Formula & Case & Method & Remark & Result \\
\hline
a-Nb$_2$O$_5$ & reaction Nb-O + CH3OH → Nb-OCH3 + H-O of one molecule with one Nb-O bond, one scissile bond of 3.39 Å selected for a low-lying transition state, with 5 O around the target Nb and 2 Nb around the leaving O, whose other bonds are at 113° and 134° to it & r2SCAN+rVV10 & a learned potential made the glass; other bonds change too; the attacked bond doesn't fully break; counted from a lower form of the glass & ZPVE contribution to the reaction energy ΔE$_r$ (w.r.t. the gas-phase reactant and guest-free glass) 0.09 eV \\
Ge(100)-2×1 with the dangling bond of every dimer atom saturated by one H & etch step (*Ge)2(*GeH)GeF + F2(g) → (*Ge)(*GeH)GeF2 + *GeF (F2 breaking the Ge-Ge back bond), 1.28 nm² supercell & r2SCAN+rVV10 & - & ZPE(product) − ZPE(separated reactants) 0.05 eV \\
clean GaN(0001) with N adatoms, strained by −3.0% in its plane & reaction 2 N (adatoms) → N2(g) (desorption of a group V dimer) at two adatoms in neighbouring hollows (bare N and bare N), not counting the cost of moving one adatom there from the 2×2 pattern, 0.99 nm² cell & r2SCAN+rVV10 & - & ZPE contribution to the reaction energy, taken to the separated products -0.06 eV \\
bare In0.5Ga0.5As(110) & etch step (*AsH)(*Cl)GaCl2 → the surface without it + GaCl3(g) (GaCl3 leaving; once the site has reacted with 3 HCl), 1.46 nm² cell & r2SCAN+rVV10 & the alloy is an ordered stand-in & ΔZPE (separated products minus reactants) -0.03 eV \\
Si(100)-(2×1), with one H on each dimer atom & etch step (*Si)2(*SiH)SiH + H(g) → (*Si)(*SiH)SiH2 + *Si• (H• breaking the Si-Si back bond; biaxially strained by +2%), 1.23 nm² cell & r2SCAN+rVV10 & - & ZPE(product) − ZPE(separated reactants) 0.19 eV \\
clean GaP(110) & etch step (*Cl)(*PCl)GaCl2 → the surface without it + GaCl3(g) (GaCl3 leaving; once the site has reacted with 3 Cl2), surface unit cell of 1.25 nm² & r2SCAN+rVV10 & - & ΔE$_{ZPE}$ for the reaction to the separated products -0.04 eV \\
amorphous TiO2 & reaction Ti-O + HBr → Ti-Br + H-O of one molecule with one Ti-O bond, at one 1.74 Å bond picked as typical, with the attacked Ti bonded to 6 O, and the leaving O to 2 Ti at an angle of 165° to the bond & r2SCAN+rVV10 & a learned potential made the glass; other bonds change too; the molecule splits at another bond first; the attacked bond doesn't fully break & ZPVE contribution to the reaction energy ΔE$_r$ (w.r.t. the gas-phase reactant and guest-free glass) 0.19 eV \\
β-Si$_3$N$_4$(0001) surface with 6.0 NH$_2$ groups and 6.0 NH groups per nm² & etch step (*N)2SiF2 + HCl(g) + H2O(g) → (*N)SiClF2 + *NH + H2O(g) (HCl breaking the Si-N back bond, with H2O as the proton's relay; once the site has reacted with 1 HF; the site also has a dative bond to *NH2), 1.50 nm² supercell & r2SCAN+rVV10 & - & ΔZPE of reaction (isolated reactants to isolated products) 0.13 eV \\
otherwise clean (110)-oriented GaAs surface & reaction AsH2* + H* → AsH* + H2(g) (elimination from an adsorbed fragment; the group's H leaves with the other site's H, and its As atom bonds to that site) at two bonded surface atoms (Ga-AsH2 and As-H), surface cell area 1.35 nm² & r2SCAN+rVV10 & - & ZPE contribution to the reaction energy, taken to the separated products -0.13 eV \\